DFT results

CuI* → Cu* + I*, θ-CuAl2(001), Al-terminated, 6.8 CH3·nm⁻² pre-adsorbed, in-plane cell area 1.46 nm² | optB88-vdW//rev-vdW-DF2 (remark: the same calculation in rev-vdW-DF2 missed its lab check on clean surfaces' barriers; the surface itself rearranges; the layer rearranges into a higher form than its reference, and a lower one may exist; an adsorbed atom has sunk below the surface; no saddle, as the path falls straight to the products) | energy of the highest point on the proposed reaction path with respect to the isolated adsorbed products 0.20 eV